DFT results

hexagonal Zr3Ti2Ge3 [P63/mcm]
functional: DFT (r2SCAN)
unscreened intraband plasma energy: 2.54 eV
unscreened plasma energy (minimum over polarisation directions): 2.26 eV
lowest plasmon frequency: 18.00 eV
fraction of incident sunlight absorbed by an opaque specimen: 48 %
T_vis of a 10 nm film: 19 %
hyperbolic bandwidth: 0.00 eV

tetragonal U3Si2C2 [I4/mmm]
functional: DFT (r2SCAN)
saturation magnetization: 0.14 T
spin polarisation at the Fermi level: 57 %

monoclinic Sr2PbSnSe4 [P2/m]
functional: r²SCAN+rVV10
⟨q_Bader⟩(Sr): 1.49 e
⟨q_Bader⟩(Pb): 0.98 e
⟨q_Bader⟩(Sn): 0.97 e
⟨q_Bader⟩(Se): -1.23 e

monoclinic Er7Au2Te2 [C2/m]
functional: DFT (r2SCAN)
heat of formation: -0.97 eV per atom